Calculated properties

Within r²SCAN+rVV10, the reaction [C2H3O2]* + Hf(OtBu)4 → OtBu* + [C2H3O2]Hf(OtBu)3* (Hf(OtBu)4 = tetrakis(tert-butoxo)hafnium) at a full inhibitor layer of acetic acid (bound by AcOH + OH* → C2H3O2* + H2O; 6.7 per nm²), less one molecule per cell, on amorphous HfO₂ surface with an OH density of 6.7 nm⁻² (1.19 nm² supercell) (remark: not checked against measurements; from a constrained structure, not a true saddle; one patch of a glass that a learned potential made; other bonds change too) is found to have a transition-state energy (relative to the separated reactants) of 0.58 eV.